DFT results

## diamond cubic silicon (Fd-3m, No. 227), complex of an aluminum substitutional and a gold substitutional, charge 0, spin 1, about C3v symmetry, nucleus: Si with 4 Si at 2.35 to 2.36 Å, 5.94 Å from the atom with the most spin, mean of 6 alike
hybrid DFT (HSE06) results
remark: the ground state is unsure; the isotropic part lacks core polarization
²⁹Si Fermi contact term: -8.30 MHz
²⁹Si anisotropic hyperfine parameter b (with A∥ = a + 2b): -2.23 MHz

## 4H-silicon carbide, complex of a carbon-on-silicon antisite and magnesium substituting for silicon, 4H polytype, charge -1, spin 1/2, on the quasi-cubic site of Si and the quasi-cubic site of Si, about C1 symmetry, nucleus: Si with 4 C at 1.86 to 1.93 Å, 1.93 Å from the atom with the most spin, mean of 2 alike
PBEsol on HSE06 geometries results
remark: the isotropic part lacks core polarization
²⁹Si Fermi contact term: 19.1 MHz
²⁹Si anisotropic hyperfine parameter b (with A∥ = a + 2b): 0.26 MHz